| Compound | Symmetry | System | Theory | Remark | Result |
|---|---|---|---|---|---|
| rhombohedral Hf$_8$CN$_4$ | #166 | substitutional As impurity at the N site (AsN) (site 2 of 2), substituted fraction x = 1/8 | hybrid DFT (HSE06) | - | mean density of states in a window of roughly ±0.4 eV centred on E$_F$ 0.346 states/eV per atom |
| trigonal Fe$_9$PtPd$_2$(0001) slab | #164 | 19.1 Å thick film | DFT (r2SCAN) | - | magnetization M 2.3 Bohr magnetons per atom |
| ScTi2Al4 | I4/mmm | neutral H interstitial, 28-atom cell | vdW-DF2 | - | mean density of states in a window of roughly ±0.4 eV centred on E$_F$ 0.853 states/eV per atom |
| monoclinic La$_2$PtPdAsP | #8 | - | MACE-MPA-0 (machine-learned potential) | - | formation energy from the elements -1.3 eV/atom |
| NbRh5Si | P4/mmm | neutral Si-on-Rh antisite (11-fold site), 28-atom cell, from the pure elements | r2SCAN+SOC | doubtful: it includes the strain energy of another functional's geometry | defect formation energy -0.3 eV |
| tetragonal CaPd$_2$SiP(1 0 0) slab | #107 | 8.2 Å thick film | DFT-PBEsol | - | surface energy γ 1.2 J m⁻² |
| cubic Laves phase ZrCo$_2$ | - | neutral missing Zr atom (VZr), supercell of 24 atoms | DFT (r2SCAN) | - | mean density of states in a window of roughly ±0.4 eV centred on E$_F$ 1.296 states/eV per atom |
| orthorhombic LuScMn$_4$C$_4$ | #22 | - | hybrid DFT (HSE06) | - | formation energy from the elements 0.4 eV/atom |
| tetragonal LaY$_2$AlC | #123 | neutral Al-on-La antisite defect (AlLa), 40-atom cell, chemical potentials of the pure elements | r2SCAN+SOC | - | defect formation energy 1.3 eV |
| Ru$_2$Co$_2$NiAl$_5$ | - | slab model of the (11$\bar{2}$0) surface, ~8 Å thick, indexed on the ordered crystal's axes | DFT (LDA) | - | workfunction 5.0 eV |
| tetragonal Y$_3$Pd$_2$(1 0 0) slab | #127 | 15.4 Å thick film | optB88-vdW | - | mean density of states in a window of roughly ±0.2 eV centred on E$_F$ 1.014 states/eV per atom |
| tetragonal CuGa$_2$AsSe$_2$ | #119 | substitutional Ge impurity at the As site (GeAs), substituted fraction x = 1/9 | DFT (LDA) | - | energy of substitution 0.8 eV |